Calculated properties

rev-vdW-DF2 gives the (001) F5 K1 Rb4 surface (I4/m) (11.1 Å thin film) (remark: doubtful: it includes the strain energy of another functional's geometry) a specific surface energy of 0.3 J m⁻². LDA predicts that the hexagonal V$_{4}$GeSiN$_{2}$(11-20) surface (P-6m2) (7.3 Å thick) (remark: doubtful: it includes the strain energy of another functional's geometry) has a specific surface energy of 2.4 J m⁻². r2SCAN+SOC predicts that the cubic Pt$_{2}$YMg(110) surface (Fm-3m) (9.4 Å thick) has a specific surface energy of 1.1 J m⁻². HSE gives the tetragonal Cs$_{2}$SbOF$_{5}$(100) surface (I4mm) (6.3 Å thick) a specific surface energy of 0.1 J m⁻². WC predicts that the trigonal MnSrCs$_{2}$Br$_{6}$(10-10) surface (P-3m1) (6.7 Å thick) (remark: doubtful: it includes the strain energy of another functional's geometry) has a specific surface energy of 0.1 J m⁻². GGA-PBEsol gives the (100) surface of KLiZnTe2 (C2/m) (12.0 Å film) a specific surface energy of 0.3 J m⁻². GGA-PBEsol gives the (010) surface of Ti2Ru (Cmcm) (13.2 Å film) a specific surface energy of 2.6 J m⁻². r2SCAN+SOC gives the hexagonal ZnAuHf$_{4}$N$_{2}$(11-20) surface (P-6m2) (6.4 Å thick) (remark: doubtful: it includes the strain energy of another functional's geometry) a specific surface energy of 1.9 J m⁻². MACE-MPA-0 (machine-learned potential) gives the trigonal Nb$_{3}$TiC$_{2}$P$_{2}$(11-20) surface (P3m1) (4.9 Å thick) a specific surface energy of 2.2 J m⁻². LDA gives the orthorhombic Al$_{2}$NiRu$_{2}$Nb(010) surface (Amm2) (6.3 Å thick) (remark: doubtful: it includes the strain energy of another functional's geometry) a specific surface energy of 2.4 J m⁻². HSE predicts that the rhombohedral Cd$_{3}$Mg$_{2}$S$_{4}$Te(11-20) surface (R3m) (6.3 Å thick) has a specific surface energy of 0.4 J m⁻². r²SCAN predicts that a (100)-oriented surface of CaTaNO2 (I4/mcm, #140) (10.9 Å film) has a specific surface energy of 1.3 J m⁻². HISS predicts that the (001) surface of ScPdP (Pnma) (11.2 Å film) (remark: doubtful: it includes the strain energy of another functional's geometry) has a specific surface energy of 1.9 J m⁻². PBEsol+D3(BJ) predicts that the trigonal GaIn$_{3}$PAs$_{3}$(11-20) surface (P3m1) (8.4 Å thick) (remark: doubtful: it includes the strain energy of another functional's geometry) has a specific surface energy of 0.8 J m⁻². mBEEF gives the monoclinic AuAsTe(010) surface (Cm) (6.0 Å thick) (remark: doubtful: it includes the strain energy of another functional's geometry) a specific surface energy of 0.3 J m⁻². r²SCAN predicts that the monoclinic Co$_{2}$NiSe$_{4}$(001) surface (10.5 Å thick) has a specific surface energy of 1.3 J m⁻². GGA-PBEsol predicts that the tetragonal Ga$_{2}$Pd$_{7}$Sc(100) surface (I4/mmm) (6.0 Å thick) has a specific surface energy of 1.7 J m⁻². PET-MAD-S 1.6 (machine-learned potential) predicts that the monoclinic Cd$_{6}$S$_{5}$Te(100) surface (C2) (18.9 Å thick) has a specific surface energy of 0.5 J m⁻². optB86b-vdW predicts that the cubic ZnRhSc$_{2}$(110) surface (Fm-3m) (4.6 Å thick) (remark: doubtful: it includes the strain energy of another functional's geometry) has a specific surface energy of 1.4 J m⁻². PET-OMat-S (machine-learned potential) gives the orthorhombic NiLaGe$_{2}$(001) surface (Cmcm) (4.2 Å thick) a specific surface energy of 1.0 J m⁻². WC predicts that the (001) surface of NaBH4 (P42/nmc) (11.6 Å film) (remark: doubtful: it includes the strain energy of another functional's geometry) has a specific surface energy of 0.1 J m⁻². r2SCAN+rVV10 predicts that the monoclinic HfCu$_{2}$S$_{2}$Se(001) surface (C2/m) (19.9 Å thick) (remark: doubtful: it includes the strain energy of another functional's geometry) has a specific surface energy of 0.6 J m⁻². GGA-PBEsol gives the trigonal CuAg$_{3}$Co$_{2}$(11-20) surface (P3m1) (6.7 Å thick) a specific surface energy of 1.3 J m⁻². LDA gives the monoclinic HfO$_{2}$(100) surface (15.1 Å thick) (remark: doubtful: it includes the strain energy of another functional's geometry) a specific surface energy of 2.0 J m⁻². GGA-PBEsol gives the monoclinic HfCu$_{2}$Tl$_{2}$S$_{4}$(010) surface (C2/m) (5.6 Å thick) a specific surface energy of 0.6 J m⁻². r2SCAN+D3(BJ)+SOC predicts that the monoclinic RuTaTi$_{4}$(010) surface (C2/m) (8.9 Å thick) (remark: doubtful: it includes the strain energy of another functional's geometry) has a specific surface energy of 2.6 J m⁻². BLYP predicts that the orthorhombic Sb$_{4}$Se$_{3}$Te$_{3}$(001) surface (Immm) (10.8 Å thick) (remark: doubtful: it includes the strain energy of another functional's geometry) has a specific surface energy of 0.0 J m⁻². GGA-PBEsol gives the tetragonal MoCs$_{2}$OBr$_{5}$(100) surface (I4mm) (11.2 Å thick) a specific surface energy of 0.1 J m⁻². r2SCAN+SOC gives the orthorhombic Pt$_{2}$WGe$_{3}$(110) surface (Pmc2$_{1}$) (10.1 Å thick) (remark: doubtful: it includes the strain energy of another functional's geometry) a specific surface energy of 1.5 J m⁻². optB86b-vdW predicts that the L12-ordered Pt$_{3}$Co(111) surface (4.4 Å thick) (remark: doubtful: it includes the strain energy of another functional's geometry) has a specific surface energy of 2.0 J m⁻². r²SCAN gives the tetragonal Ag$_{2}$MgSiS$_{4}$(100) surface (I-42m) (11.0 Å thick) a specific surface energy of 0.7 J m⁻². HSE12s predicts that the (010) surface of La2ZnTiO6 (P21/c) (8.4 Å film) (remark: doubtful: it includes the strain energy of another functional's geometry) has a specific surface energy of 1.1 J m⁻².